Relaxed structures from a DFT study of adsorbed atomic I on the (0001) surface of Ru (P63/mmc); unreconstructed, on the vicinal (01-19) surface with terraces 10.5 Å wide on average, between A and B steps in turn, one I per 8.1 Å of step

They can include metastable forms, forms that only their symmetry keeps from distorting, and reference structures, such as a clean host or a free molecule. Many lattices were held, and may come from another functional.

A slab (1 I and 138 Ru atoms), relaxed in PBEsol with the first 69 atoms held:
139
Lattice="8.0601 0 0 4.0301 21.3647 0 0 0 24.2" pbc="T T F"
Ru 2.687 12.112 5.488
Ru 5.373 12.112 5.488
Ru 8.06 12.112 5.488
Ru 1.343 1.81 5.565
Ru 4.03 1.81 5.565
Ru 6.717 1.81 5.565
Ru 4.03 14.392 5.949
Ru 6.717 14.392 5.949
Ru 9.403 14.392 5.949
Ru 2.687 4.09 6.026
Ru 5.373 4.09 6.026
Ru 8.06 4.09 6.026
Ru 5.373 16.673 6.41
Ru 8.06 16.673 6.41
Ru 10.747 16.673 6.41
Ru 1.343 6.371 6.487
Ru 4.03 6.371 6.487
Ru 6.717 6.371 6.487
Ru 2.687 8.651 6.949
Ru 5.373 8.651 6.949
Ru 8.06 8.651 6.949
Ru 4.03 18.954 6.872
Ru 6.717 18.954 6.872
Ru 9.403 18.954 6.872
Ru 5.373 21.234 7.333
Ru 8.06 21.234 7.333
Ru 10.747 21.234 7.333
Ru 4.03 10.932 7.41
Ru 6.717 10.932 7.41
Ru 9.403 10.932 7.41
Ru 2.687 2.15 7.794
Ru 5.373 2.15 7.794
Ru 8.06 2.15 7.794
Ru 2.687 13.213 7.871
Ru 5.373 13.213 7.871
Ru 8.06 13.213 7.871
Ru 1.343 4.431 8.255
Ru 4.03 4.431 8.255
Ru 6.717 4.431 8.255
Ru 4.03 15.493 8.332
Ru 6.717 15.493 8.332
Ru 9.403 15.493 8.332
Ru 2.687 6.711 8.717
Ru 5.373 6.711 8.717
Ru 8.06 6.711 8.717
Ru 5.373 17.774 8.793
Ru 8.06 17.774 8.793
Ru 10.747 17.774 8.793
Ru 4.03 8.992 9.178
Ru 6.717 8.992 9.178
Ru 9.403 8.992 9.178
Ru 4.03 20.054 9.255
Ru 6.717 20.054 9.255
Ru 9.403 20.054 9.255
Ru 2.687 11.272 9.639
Ru 5.373 11.272 9.639
Ru 8.06 11.272 9.639
Ru 1.343 0.97 9.716
Ru 4.03 0.97 9.716
Ru 6.717 0.97 9.716
Ru 4.03 13.553 10.1
Ru 6.717 13.553 10.1
Ru 9.403 13.553 10.1
Ru 2.687 3.251 10.177
Ru 5.373 3.251 10.177
Ru 8.06 3.251 10.177
Ru 5.373 15.834 10.562
Ru 8.06 15.834 10.562
Ru 10.747 15.834 10.562
Ru 1.345 5.533 10.635
Ru 4.028 5.533 10.635
Ru 6.717 5.528 10.636
Ru 4.029 18.119 11.009
Ru 6.717 18.12 11.008
Ru 9.404 18.119 11.009
Ru 2.687 7.816 11.103
Ru 5.371 7.823 11.099
Ru 8.062 7.823 11.099
Ru 5.375 20.412 11.494
Ru 8.059 20.412 11.494
Ru 10.747 20.411 11.493
Ru 4.028 10.112 11.565
Ru 6.717 10.115 11.552
Ru 9.405 10.112 11.565
Ru 2.687 1.307 11.964
Ru 5.373 1.306 11.966
Ru 8.06 1.306 11.966
Ru 2.687 12.381 12.038
Ru 5.372 12.38 12.034
Ru 8.062 12.38 12.034
Ru 1.34 3.585 12.429
Ru 4.034 3.585 12.429
Ru 6.717 3.575 12.424
Ru 4.03 14.652 12.513
Ru 6.717 14.657 12.509
Ru 9.403 14.652 12.513
Ru 2.687 5.85 12.876
Ru 5.373 5.862 12.876
Ru 8.061 5.862 12.876
Ru 5.373 16.927 12.942
Ru 8.061 16.927 12.942
Ru 10.747 16.925 12.945
Ru 4.036 8.13 13.321
Ru 6.717 8.14 13.319
Ru 9.398 8.13 13.321
Ru 4.032 19.21 13.395
Ru 6.717 19.21 13.396
Ru 9.402 19.21 13.395
Ru 2.687 10.482 13.82
Ru 5.389 10.472 13.822
Ru 8.045 10.472 13.822
Ru 1.343 0.158 13.88
Ru 4.031 0.158 13.88
Ru 6.717 0.156 13.883
Ru 4.031 12.738 14.205
Ru 6.717 12.746 14.204
Ru 9.403 12.738 14.205
Ru 2.687 2.42 14.268
Ru 5.374 2.414 14.271
Ru 8.06 2.414 14.271
Ru 5.376 14.997 14.648
Ru 8.057 14.997 14.648
Ru 1.336 4.679 14.72
Ru 4.037 4.679 14.72
Ru 6.717 4.69 14.724
Ru 10.747 14.994 14.651
Ru 4.029 17.308 15.098
Ru 6.717 17.307 15.097
Ru 9.404 17.308 15.098
Ru 2.687 6.969 15.175
Ru 5.405 6.984 15.158
Ru 8.029 6.984 15.158
Ru 5.374 19.463 15.498
Ru 8.06 19.463 15.498
Ru 10.747 19.464 15.497
Ru 4.052 9.221 15.572
Ru 6.717 9.166 15.571
Ru 9.381 9.221 15.572
I 2.687 8.115 17.604

A slab (1 I and 138 Ru atoms), relaxed in PBEsol with the first 69 atoms held:
139
Lattice="8.0601 0 0 4.0301 21.3647 0 0 0 24.2" pbc="T T F"
Ru 2.687 12.112 5.488
Ru 5.373 12.112 5.488
Ru 8.06 12.112 5.488
Ru 1.343 1.81 5.565
Ru 4.03 1.81 5.565
Ru 6.717 1.81 5.565
Ru 4.03 14.392 5.949
Ru 6.717 14.392 5.949
Ru 9.403 14.392 5.949
Ru 2.687 4.09 6.026
Ru 5.373 4.09 6.026
Ru 8.06 4.09 6.026
Ru 5.373 16.673 6.41
Ru 8.06 16.673 6.41
Ru 10.747 16.673 6.41
Ru 1.343 6.371 6.487
Ru 4.03 6.371 6.487
Ru 6.717 6.371 6.487
Ru 2.687 8.651 6.949
Ru 5.373 8.651 6.949
Ru 8.06 8.651 6.949
Ru 4.03 18.954 6.872
Ru 6.717 18.954 6.872
Ru 9.403 18.954 6.872
Ru 5.373 21.234 7.333
Ru 8.06 21.234 7.333
Ru 10.747 21.234 7.333
Ru 4.03 10.932 7.41
Ru 6.717 10.932 7.41
Ru 9.403 10.932 7.41
Ru 2.687 2.15 7.794
Ru 5.373 2.15 7.794
Ru 8.06 2.15 7.794
Ru 2.687 13.213 7.871
Ru 5.373 13.213 7.871
Ru 8.06 13.213 7.871
Ru 1.343 4.431 8.255
Ru 4.03 4.431 8.255
Ru 6.717 4.431 8.255
Ru 4.03 15.493 8.332
Ru 6.717 15.493 8.332
Ru 9.403 15.493 8.332
Ru 2.687 6.711 8.717
Ru 5.373 6.711 8.717
Ru 8.06 6.711 8.717
Ru 5.373 17.774 8.793
Ru 8.06 17.774 8.793
Ru 10.747 17.774 8.793
Ru 4.03 8.992 9.178
Ru 6.717 8.992 9.178
Ru 9.403 8.992 9.178
Ru 4.03 20.054 9.255
Ru 6.717 20.054 9.255
Ru 9.403 20.054 9.255
Ru 2.687 11.272 9.639
Ru 5.373 11.272 9.639
Ru 8.06 11.272 9.639
Ru 1.343 0.97 9.716
Ru 4.03 0.97 9.716
Ru 6.717 0.97 9.716
Ru 4.03 13.553 10.1
Ru 6.717 13.553 10.1
Ru 9.403 13.553 10.1
Ru 2.687 3.251 10.177
Ru 5.373 3.251 10.177
Ru 8.06 3.251 10.177
Ru 5.373 15.834 10.562
Ru 8.06 15.834 10.562
Ru 10.747 15.834 10.562
Ru 1.344 5.532 10.637
Ru 4.03 5.532 10.636
Ru 6.716 5.532 10.637
Ru 4.03 18.12 11.021
Ru 6.715 18.125 11.013
Ru 9.406 18.125 11.013
Ru 2.686 7.82 11.092
Ru 5.374 7.82 11.092
Ru 8.06 7.823 11.093
Ru 5.372 20.41 11.496
Ru 8.06 20.426 11.477
Ru 10.748 20.41 11.496
Ru 4.03 10.113 11.559
Ru 6.717 10.116 11.558
Ru 9.404 10.116 11.558
Ru 2.686 1.316 11.97
Ru 5.374 1.316 11.97
Ru 8.06 1.313 11.97
Ru 2.689 12.379 12.035
Ru 5.371 12.379 12.035
Ru 8.06 12.378 12.034
Ru 1.341 3.588 12.424
Ru 4.03 3.586 12.424
Ru 6.719 3.588 12.424
Ru 4.03 14.653 12.511
Ru 6.719 14.653 12.511
Ru 9.401 14.653 12.511
Ru 2.686 5.866 12.874
Ru 5.374 5.866 12.874
Ru 8.06 5.868 12.875
Ru 5.377 16.929 12.946
Ru 10.743 16.929 12.946
Ru 8.06 16.928 12.952
Ru 4.03 8.138 13.319
Ru 6.716 8.142 13.32
Ru 9.404 8.142 13.32
Ru 4.03 19.201 13.425
Ru 6.725 19.22 13.396
Ru 9.396 19.22 13.396
Ru 2.687 10.462 13.822
Ru 5.373 10.462 13.822
Ru 8.06 10.466 13.825
Ru 1.347 0.16 13.864
Ru 4.03 0.161 13.868
Ru 6.713 0.16 13.864
Ru 4.03 12.743 14.205
Ru 6.719 12.737 14.204
Ru 9.401 12.737 14.204
Ru 2.684 2.432 14.27
Ru 5.376 2.432 14.27
Ru 8.06 2.43 14.273
Ru 5.375 14.992 14.646
Ru 8.06 14.972 14.644
Ru 10.745 14.992 14.646
Ru 1.341 4.693 14.726
Ru 4.03 4.695 14.723
Ru 6.719 4.693 14.726
Ru 4.03 17.26 15.094
Ru 6.716 17.328 15.098
Ru 9.404 17.328 15.098
Ru 2.687 7.009 15.161
Ru 5.373 7.009 15.161
Ru 8.06 7.013 15.161
Ru 5.376 19.443 15.547
Ru 10.744 19.443 15.547
Ru 8.06 19.485 15.505
Ru 4.03 9.166 15.581
Ru 6.717 9.168 15.585
Ru 9.404 9.168 15.585
I 4.03 20.223 17.666

A slab (1 I and 138 Ru atoms), relaxed in PBEsol with the first 69 atoms held:
139
Lattice="8.0601 0 0 4.0301 21.3647 0 0 0 24.2" pbc="T T F"
Ru 2.687 12.112 5.488
Ru 5.373 12.112 5.488
Ru 8.06 12.112 5.488
Ru 1.343 1.81 5.565
Ru 4.03 1.81 5.565
Ru 6.717 1.81 5.565
Ru 4.03 14.392 5.949
Ru 6.717 14.392 5.949
Ru 9.403 14.392 5.949
Ru 2.687 4.09 6.026
Ru 5.373 4.09 6.026
Ru 8.06 4.09 6.026
Ru 5.373 16.673 6.41
Ru 8.06 16.673 6.41
Ru 10.747 16.673 6.41
Ru 1.343 6.371 6.487
Ru 4.03 6.371 6.487
Ru 6.717 6.371 6.487
Ru 2.687 8.651 6.949
Ru 5.373 8.651 6.949
Ru 8.06 8.651 6.949
Ru 4.03 18.954 6.872
Ru 6.717 18.954 6.872
Ru 9.403 18.954 6.872
Ru 5.373 21.234 7.333
Ru 8.06 21.234 7.333
Ru 10.747 21.234 7.333
Ru 4.03 10.932 7.41
Ru 6.717 10.932 7.41
Ru 9.403 10.932 7.41
Ru 2.687 2.15 7.794
Ru 5.373 2.15 7.794
Ru 8.06 2.15 7.794
Ru 2.687 13.213 7.871
Ru 5.373 13.213 7.871
Ru 8.06 13.213 7.871
Ru 1.343 4.431 8.255
Ru 4.03 4.431 8.255
Ru 6.717 4.431 8.255
Ru 4.03 15.493 8.332
Ru 6.717 15.493 8.332
Ru 9.403 15.493 8.332
Ru 2.687 6.711 8.717
Ru 5.373 6.711 8.717
Ru 8.06 6.711 8.717
Ru 5.373 17.774 8.793
Ru 8.06 17.774 8.793
Ru 10.747 17.774 8.793
Ru 4.03 8.992 9.178
Ru 6.717 8.992 9.178
Ru 9.403 8.992 9.178
Ru 4.03 20.054 9.255
Ru 6.717 20.054 9.255
Ru 9.403 20.054 9.255
Ru 2.687 11.272 9.639
Ru 5.373 11.272 9.639
Ru 8.06 11.272 9.639
Ru 1.343 0.97 9.716
Ru 4.03 0.97 9.716
Ru 6.717 0.97 9.716
Ru 4.03 13.553 10.1
Ru 6.717 13.553 10.1
Ru 9.403 13.553 10.1
Ru 2.687 3.251 10.177
Ru 5.373 3.251 10.177
Ru 8.06 3.251 10.177
Ru 5.373 15.834 10.562
Ru 8.06 15.834 10.562
Ru 10.747 15.834 10.562
Ru 1.343 5.527 10.641
Ru 4.03 5.531 10.637
Ru 6.717 5.531 10.637
Ru 4.028 18.122 11.013
Ru 6.718 18.122 11.013
Ru 9.403 18.117 11.012
Ru 2.686 7.82 11.093
Ru 5.373 7.823 11.091
Ru 8.061 7.82 11.093
Ru 5.373 20.392 11.473
Ru 8.054 20.417 11.488
Ru 10.753 20.417 11.488
Ru 4.029 10.116 11.558
Ru 6.718 10.116 11.558
Ru 9.403 10.118 11.559
Ru 2.699 1.322 11.96
Ru 5.373 1.318 11.962
Ru 8.048 1.322 11.96
Ru 2.686 12.381 12.035
Ru 5.373 12.38 12.034
Ru 8.06 12.381 12.035
Ru 1.343 3.59 12.437
Ru 4.034 3.589 12.433
Ru 6.713 3.589 12.433
Ru 4.03 14.654 12.513
Ru 6.717 14.654 12.513
Ru 9.403 14.659 12.514
Ru 2.684 5.864 12.879
Ru 5.373 5.871 12.885
Ru 8.063 5.864 12.879
Ru 5.373 16.931 12.946
Ru 8.061 16.924 12.948
Ru 10.746 16.924 12.948
Ru 4.031 8.144 13.321
Ru 6.716 8.144 13.321
Ru 9.403 8.146 13.32
Ru 4.035 19.215 13.405
Ru 6.712 19.215 13.405
Ru 9.403 19.211 13.385
Ru 1.343 0.139 13.794
Ru 2.686 10.469 13.823
Ru 5.373 10.467 13.822
Ru 8.06 10.469 13.823
Ru 4.055 0.15 13.864
Ru 6.692 0.15 13.864
Ru 4.031 12.739 14.203
Ru 6.716 12.739 14.203
Ru 9.403 12.743 14.204
Ru 2.713 2.43 14.3
Ru 5.373 2.426 14.268
Ru 8.033 2.43 14.3
Ru 5.373 15 14.647
Ru 8.059 14.992 14.65
Ru 10.748 14.992 14.65
Ru 1.343 4.717 14.738
Ru 4.031 4.708 14.729
Ru 6.716 4.708 14.729
Ru 4.036 17.318 15.105
Ru 6.711 17.318 15.105
Ru 9.403 17.325 15.097
Ru 2.686 7.016 15.165
Ru 5.373 7.02 15.167
Ru 8.061 7.016 15.165
Ru 5.373 19.486 15.536
Ru 8.073 19.466 15.503
Ru 10.733 19.466 15.503
Ru 4.029 9.177 15.584
Ru 6.717 9.177 15.584
Ru 9.403 9.176 15.584
I 1.343 1.016 16.304

A slab (1 I and 138 Ru atoms), relaxed in PBEsol with the first 69 atoms held:
139
Lattice="8.0601 0 0 4.0301 21.3647 0 0 0 24.2" pbc="T T F"
Ru 2.687 12.112 5.488
Ru 5.373 12.112 5.488
Ru 8.06 12.112 5.488
Ru 1.343 1.81 5.565
Ru 4.03 1.81 5.565
Ru 6.717 1.81 5.565
Ru 4.03 14.392 5.949
Ru 6.717 14.392 5.949
Ru 9.403 14.392 5.949
Ru 2.687 4.09 6.026
Ru 5.373 4.09 6.026
Ru 8.06 4.09 6.026
Ru 5.373 16.673 6.41
Ru 8.06 16.673 6.41
Ru 10.747 16.673 6.41
Ru 1.343 6.371 6.487
Ru 4.03 6.371 6.487
Ru 6.717 6.371 6.487
Ru 2.687 8.651 6.949
Ru 5.373 8.651 6.949
Ru 8.06 8.651 6.949
Ru 4.03 18.954 6.872
Ru 6.717 18.954 6.872
Ru 9.403 18.954 6.872
Ru 5.373 21.234 7.333
Ru 8.06 21.234 7.333
Ru 10.747 21.234 7.333
Ru 4.03 10.932 7.41
Ru 6.717 10.932 7.41
Ru 9.403 10.932 7.41
Ru 2.687 2.15 7.794
Ru 5.373 2.15 7.794
Ru 8.06 2.15 7.794
Ru 2.687 13.213 7.871
Ru 5.373 13.213 7.871
Ru 8.06 13.213 7.871
Ru 1.343 4.431 8.255
Ru 4.03 4.431 8.255
Ru 6.717 4.431 8.255
Ru 4.03 15.493 8.332
Ru 6.717 15.493 8.332
Ru 9.403 15.493 8.332
Ru 2.687 6.711 8.717
Ru 5.373 6.711 8.717
Ru 8.06 6.711 8.717
Ru 5.373 17.774 8.793
Ru 8.06 17.774 8.793
Ru 10.747 17.774 8.793
Ru 4.03 8.992 9.178
Ru 6.717 8.992 9.178
Ru 9.403 8.992 9.178
Ru 4.03 20.054 9.255
Ru 6.717 20.054 9.255
Ru 9.403 20.054 9.255
Ru 2.687 11.272 9.639
Ru 5.373 11.272 9.639
Ru 8.06 11.272 9.639
Ru 1.343 0.97 9.716
Ru 4.03 0.97 9.716
Ru 6.717 0.97 9.716
Ru 4.03 13.553 10.1
Ru 6.717 13.553 10.1
Ru 9.403 13.553 10.1
Ru 2.687 3.251 10.177
Ru 5.373 3.251 10.177
Ru 8.06 3.251 10.177
Ru 5.373 15.834 10.562
Ru 8.06 15.834 10.562
Ru 10.747 15.834 10.562
Ru 1.343 5.53 10.636
Ru 4.03 5.53 10.637
Ru 6.717 5.53 10.637
Ru 4.027 18.115 11
Ru 6.72 18.115 11
Ru 9.403 18.12 11.016
Ru 2.686 7.819 11.092
Ru 5.373 7.82 11.092
Ru 8.061 7.819 11.092
Ru 5.373 20.412 11.494
Ru 8.059 20.412 11.504
Ru 10.747 20.412 11.504
Ru 4.029 10.112 11.557
Ru 6.718 10.112 11.557
Ru 9.403 10.113 11.559
Ru 2.69 1.309 11.968
Ru 5.373 1.313 11.958
Ru 8.057 1.309 11.968
Ru 2.686 12.376 12.035
Ru 5.373 12.374 12.037
Ru 8.06 12.376 12.035
Ru 1.343 3.586 12.425
Ru 4.03 3.584 12.426
Ru 6.717 3.584 12.426
Ru 4.026 14.649 12.514
Ru 6.721 14.649 12.514
Ru 9.403 14.649 12.507
Ru 2.686 5.861 12.875
Ru 5.373 5.863 12.876
Ru 8.06 5.861 12.875
Ru 8.063 16.918 12.949
Ru 10.744 16.918 12.949
Ru 5.373 16.924 12.955
Ru 4.031 8.138 13.32
Ru 6.716 8.138 13.32
Ru 9.403 8.136 13.322
Ru 4.048 19.211 13.379
Ru 6.699 19.211 13.379
Ru 9.403 19.212 13.385
Ru 2.688 10.461 13.824
Ru 5.373 10.455 13.822
Ru 8.059 10.461 13.824
Ru 1.343 0.155 13.88
Ru 4.025 0.164 13.893
Ru 6.722 0.164 13.893
Ru 4.027 12.728 14.202
Ru 6.72 12.728 14.202
Ru 9.403 12.733 14.206
Ru 2.689 2.427 14.272
Ru 5.373 2.419 14.275
Ru 8.058 2.427 14.272
Ru 5.373 14.997 14.647
Ru 8.055 14.979 14.644
Ru 10.752 14.979 14.644
Ru 1.343 4.694 14.726
Ru 4.03 4.69 14.725
Ru 6.717 4.69 14.725
Ru 4.056 17.29 15.081
Ru 6.691 17.29 15.081
Ru 9.403 17.295 15.113
Ru 2.687 7.006 15.161
Ru 5.373 7.006 15.161
Ru 8.06 7.006 15.161
Ru 5.373 19.45 15.492
Ru 8.025 19.541 15.499
Ru 10.782 19.541 15.499
Ru 4.03 9.163 15.583
Ru 6.717 9.163 15.583
Ru 9.403 9.166 15.583
I 9.403 18.508 17.555

A slab (1 I and 138 Ru atoms), relaxed in PBEsol with the first 69 atoms held:
139
Lattice="8.0601 0 0 4.0301 21.3647 0 0 0 24.2" pbc="T T F"
Ru 2.687 12.112 5.488
Ru 5.373 12.112 5.488
Ru 8.06 12.112 5.488
Ru 1.343 1.81 5.565
Ru 4.03 1.81 5.565
Ru 6.717 1.81 5.565
Ru 4.03 14.392 5.949
Ru 6.717 14.392 5.949
Ru 9.403 14.392 5.949
Ru 2.687 4.09 6.026
Ru 5.373 4.09 6.026
Ru 8.06 4.09 6.026
Ru 5.373 16.673 6.41
Ru 8.06 16.673 6.41
Ru 10.747 16.673 6.41
Ru 1.343 6.371 6.487
Ru 4.03 6.371 6.487
Ru 6.717 6.371 6.487
Ru 2.687 8.651 6.949
Ru 5.373 8.651 6.949
Ru 8.06 8.651 6.949
Ru 4.03 18.954 6.872
Ru 6.717 18.954 6.872
Ru 9.403 18.954 6.872
Ru 5.373 21.234 7.333
Ru 8.06 21.234 7.333
Ru 10.747 21.234 7.333
Ru 4.03 10.932 7.41
Ru 6.717 10.932 7.41
Ru 9.403 10.932 7.41
Ru 2.687 2.15 7.794
Ru 5.373 2.15 7.794
Ru 8.06 2.15 7.794
Ru 2.687 13.213 7.871
Ru 5.373 13.213 7.871
Ru 8.06 13.213 7.871
Ru 1.343 4.431 8.255
Ru 4.03 4.431 8.255
Ru 6.717 4.431 8.255
Ru 4.03 15.493 8.332
Ru 6.717 15.493 8.332
Ru 9.403 15.493 8.332
Ru 2.687 6.711 8.717
Ru 5.373 6.711 8.717
Ru 8.06 6.711 8.717
Ru 5.373 17.774 8.793
Ru 8.06 17.774 8.793
Ru 10.747 17.774 8.793
Ru 4.03 8.992 9.178
Ru 6.717 8.992 9.178
Ru 9.403 8.992 9.178
Ru 4.03 20.054 9.255
Ru 6.717 20.054 9.255
Ru 9.403 20.054 9.255
Ru 2.687 11.272 9.639
Ru 5.373 11.272 9.639
Ru 8.06 11.272 9.639
Ru 1.343 0.97 9.716
Ru 4.03 0.97 9.716
Ru 6.717 0.97 9.716
Ru 4.03 13.553 10.1
Ru 6.717 13.553 10.1
Ru 9.403 13.553 10.1
Ru 2.687 3.251 10.177
Ru 5.373 3.251 10.177
Ru 8.06 3.251 10.177
Ru 5.373 15.834 10.562
Ru 8.06 15.834 10.562
Ru 10.747 15.834 10.562
Ru 1.343 5.53 10.646
Ru 4.031 5.53 10.646
Ru 6.717 5.53 10.634
Ru 4.029 18.118 11.009
Ru 6.717 18.119 11.009
Ru 9.405 18.118 11.009
Ru 2.687 7.82 11.097
Ru 5.372 7.823 11.09
Ru 8.062 7.823 11.09
Ru 5.372 20.415 11.497
Ru 8.061 20.415 11.497
Ru 10.747 20.408 11.494
Ru 4.03 10.116 11.556
Ru 6.717 10.118 11.553
Ru 9.403 10.116 11.556
Ru 2.687 1.299 11.961
Ru 5.37 1.312 11.969
Ru 8.064 1.312 11.969
Ru 2.687 12.384 12.034
Ru 5.372 12.383 12.034
Ru 8.061 12.383 12.034
Ru 1.338 3.586 12.428
Ru 4.036 3.586 12.428
Ru 6.717 3.589 12.431
Ru 4.03 14.653 12.512
Ru 6.717 14.655 12.512
Ru 9.404 14.653 12.512
Ru 2.687 5.878 12.883
Ru 5.386 5.876 12.88
Ru 8.048 5.876 12.88
Ru 5.373 16.925 12.941
Ru 8.061 16.925 12.941
Ru 10.747 16.924 12.944
Ru 4.031 8.145 13.321
Ru 9.403 8.145 13.321
Ru 6.717 8.151 13.322
Ru 4.033 19.207 13.395
Ru 6.717 19.211 13.397
Ru 9.401 19.207 13.395
Ru 2.687 10.476 13.82
Ru 5.374 10.475 13.819
Ru 8.059 10.475 13.819
Ru 1.339 0.144 13.871
Ru 4.034 0.144 13.871
Ru 6.717 0.162 13.886
Ru 4.032 12.739 14.204
Ru 6.717 12.741 14.201
Ru 9.402 12.739 14.204
Ru 2.687 2.405 14.275
Ru 5.407 2.412 14.269
Ru 8.026 2.412 14.269
Ru 5.374 14.996 14.647
Ru 8.059 14.996 14.647
Ru 1.32 4.704 14.742
Ru 4.054 4.704 14.742
Ru 6.717 4.695 14.721
Ru 10.747 14.995 14.651
Ru 4.028 17.305 15.097
Ru 6.717 17.305 15.096
Ru 9.405 17.305 15.097
Ru 5.378 7.039 15.162
Ru 8.055 7.039 15.162
Ru 2.687 7.055 15.168
Ru 5.373 19.458 15.499
Ru 8.061 19.458 15.499
Ru 10.747 19.464 15.496
Ru 4.034 9.19 15.581
Ru 6.717 9.19 15.583
Ru 9.4 9.19 15.581
I 2.687 3.529 16.727
